r²SCAN predicts that CGe2Nb4 (110) [Fd-3m, cubic] has a surface formation energy of 2.05 J/m². r2SCAN+rVV10 predicts that CuPtTe4 [P2/m, monoclinic] has a volumetric mass density of 8.74 g/cm^3, an E_hull (compound itself excluded from the hull) of 20 meV/atom, an atomization energy per atom of 3.56 eV per atom and an electronic DOS g(E_F) of 0.49 per eV per atom. PBEsol predicts that C4HfTi5 [C2/m, monoclinic] has a bulk modulus K of 183 GPa. r²SCAN gives the (11-20) surface of Ba3MgTa2O9 [P-3m1] a surface formation energy of 1.27 J/m². r²SCAN predicts that CaFe2P2 [I4/mmm, tetragonal] has a site magnetic moment (max.) of 2.21 μB, a magnetization of 0.00 T, a modulus of the electron spin polarization P(E_F) of 0.00 % and an energetic preference for ferromagnetism over the lowest-lying alternative ordering of -62 meV per magnetic atom. r2SCAN+U gives FeNaO8Ti3 [Cm, monoclinic] a volumetric mass density of 4.00 g/cm^3 and an E_hull (compound itself excluded from the hull) of 1 meV/atom. Measurements on FeNaO8Ti3 (freudenbergite, C2/m) find a density of 3.97 g/cm³ (calculated from X-ray cell). r²SCAN predicts that MoNiP8 (11-20) [P-31c, trigonal] (no spin) has a work function of 4.84 eV. HSE06 gives KNaNdO5Ta [P4/nmm, tetragonal] (remark: 4f levels left out) a calculated minimum direct band gap of 4.99 eV. a fit to the RPA's screening (on r2SCAN's bands) predicts that MgZn3Te4 [I-42m] has an inverse screening length of 1.14 Å⁻¹. r²SCAN gives a neutral Mo vacancy defect in MoO6V3 [R3, rhombohedral] a vacancy-induced change in total magnetic moment of 2.64 μB. the study of a defect (r2SCAN, along one configuration coordinate) gives Ge substituting for N in BN [F-43m, cubic] a defect luminescence FWHM at 300 K of 0.66 eV and a Huang–Rhys parameter S of the defect center of 4.6. r2SCAN+rVV10 predicts that AgBa2Br2O2 [I4/mmm, tetragonal] has a calculated E_g of 0.00 eV. the study of adsorption in HSE06 (starting from r2SCAN's structures) gives zinc-blende SeZn (100) [F-43m, cubic] (slab: large) a HSE06 adsorption energy of CO of -0.08 eV. HSEsol predicts that Hf3O8Zr [I-42m, tetragonal] has a calculated minimum direct band gap of 6.05 eV, a volumetric mass density of 9.67 g/cm^3 and an E_hull (compound itself excluded from the hull) of 37 meV/atom. r2SCAN+rVV10 predicts that NiOsSb6 [C2/m] has a volumetric mass density of 8.32 g/cm^3, an E_hull (compound itself excluded from the hull) of -24 meV/atom, an atomization energy per atom of 3.91 eV per atom and an electronic DOS g(E_F) of 0.01 per eV per atom. r²SCAN predicts that a neutral Se vacancy defect in InSc2Se4 [Cmcm, orthorhombic] has a vacancy-induced change in total magnetic moment of 0.00 μB. r²SCAN predicts that interstitial H in Hf2Ta3Si4 [P21/c] has a binding energy of a single interstitial H atom of -0.44 eV, a relaxation volume of one H interstitial of 1.4 Å^3 and a net cell magnetic moment change ΔM for one added H atom of 0.00 μB. the study of a defect (r2SCAN+rVV10, against HSE06's band edges) predicts that Li at an interstitial site in wurtzite AsIn has a defect formation energy for a midgap Fermi level, minimized over the allowed atomic chemical potentials of -0.02 eV and a formation energy of the interstitial with the Fermi level at midgap, referenced to the pure element of -0.95 eV. r²SCAN gives CuPbTm [P63mc, hexagonal] a volumetric mass density of 11.29 g/cm^3, an E_hull (compound itself excluded from the hull) of 30 meV/atom and an electronic DOS g(E_F) of 0.12 per eV per atom. r²SCAN predicts that Ca3N3V (201) [Cmcm, orthorhombic] has a surface formation energy of 1.22 J/m². r2SCAN, against HSE06's band edges gives In at an interstitial site in GeO8Sn3 [Immm, orthorhombic] an ionization energy of the deepest defect level, measured from the nearer band edge of 0.39 eV. r²SCAN gives C4CaMg3O12 [R32, rhombohedral] a calculated E_g of 5.69 eV. r²SCAN predicts that GdMo4Na5O16 [I41/a, tetragonal] has a shear modulus G of 23 GPa and a modulus of elasticity of 62 GPa. HSE06 gives Bi2Se6Sn3 [R-3m, rhombohedral] a cell volume per atom of 28.8 Å³/atom. r2SCAN+rVV10 predicts that BaCo [R-3m, rhombohedral] has a cell volume per atom of 30.7 Å³/atom. r2SCAN+rVV10 gives Bi3Te4 (0001) [R-3m, rhombohedral] a surface formation energy of 0.17 J/m². the study of a defect (r2SCAN, against HSE06's band edges) gives Mn substituting for Mg in double perovskite Ba2MgO6Te a defect formation energy for a midgap Fermi level, minimized over the allowed atomic chemical potentials of 0.29 eV. r²SCAN gives Cu2HgS3SiTe [Cm, monoclinic] a shear modulus G of 27 GPa and a modulus of elasticity of 71 GPa. r2SCAN+rVV10 predicts that the (011) surface of ScSeS [P-1] has an electron affinity (semilocal DFT) of 4.71 eV and an ionization potential (semilocal DFT) of 5.89 eV. r²SCAN gives rock-salt PTm a bulk modulus K of 96 GPa. r²SCAN gives GaSiTa4 [I422, tetragonal] a cell volume per atom of 16.4 Å³/atom. r2SCAN+rVV10 predicts that a neutral Te vacancy defect in stannite Cu2SiTe4Zn [I-42m, tetragonal] (Te-rich) has a ΔE_f of 2.70 eV.